the (203) monoclinic Ti₉N₇ surface (C2/m, monoclinic) was studied in DFT-r2SCAN, where its work function equals 2.96 eV.

the (111) cubic Sc₃YO₆ surface (Ia-3, cubic) was studied in DFT-r2SCAN, where its surface energy equals 1.07 J/m2.

tetragonal Os₆Ta₂Sc₆SrBaSb₂ (P4mm, tetragonal) was studied in DFT-r2SCAN, where its net moment equals 0.00 μB/atom.

tetragonal Zr₅Ge₃ (I4/mcm, tetragonal) was studied in DFT-r2SCAN, where its energy of formation equals -0.81 eV/atom.

rhombohedral AlLuF₆ (R-3, rhombohedral) was studied in DFT-r2SCAN, where its shear modulus equals 30 GPa and its Young's modulus equals 52 GPa.

Within r2SCAN+rVV10, HgBeS2 (I-42d) is found to have a volume of 19.0 Å³/atom.

Within r2SCAN+U, orthorhombic VAsO₃ (Pnma, orthorhombic) is found to have a largest atomic moment of 1.60 μB, a magnetisation of 0.43 T and a lead of parallel spins over the best other order of 1 meV per magnetic atom.

Within DFT-r2SCAN, the (310) surface of Yb2CrO6 (C2/c) (on: anion) is found to have an adsorption energy of H on an anion of -2.36 eV.

Within DFT-r2SCAN, the (100) orthorhombic BeTa surface (Cmcm, orthorhombic) is found to have a surface energy of 2.96 J/m2.

Within DFT-r2SCAN, the (011) orthorhombic Sn₂Ta surface (Fddd, orthorhombic) is found to have a work function of 4.20 eV.

Within DFT-r2SCAN, monoclinic Li₂GeO₃ (C2/c, monoclinic) is found to have an energy of formation of -2.13 eV/atom.

Within r2SCAN+U, the (210) cubic Cu₃Ge₂Nb₂O₁₂ surface (Pn-3, cubic) (remark: may be polar) is found to have a surface energy of 1.40 J/m2.

orthorhombic Be₂TeSe (Pna2₁, orthorhombic) was studied in DD-r2SCANH with spin-orbit coupling, where its computed band gap equals 3.65 eV.

Zn8Ga4TaSb3N16 (P1) was studied in DFT-r2SCAN, where its energy of formation equals -0.28 eV/atom.

HgAu7TcSb7F48 (P-1) was studied in r2SCAN+rVV10, where its volume equals 14.8 Å³/atom.

LiLaYTiO5Cl (P4/nmm) was studied in r2SCAN+rVV10, where its net moment equals 0.00 μB/atom.